Simulation summary

[DFT (r2SCAN)] MoSi2 in I4/mmm, interstitial Mn (remark: not checked against measurements; may not be converged with the cell's size): heat of solution of Mn from bulk manganese = 4.67 eV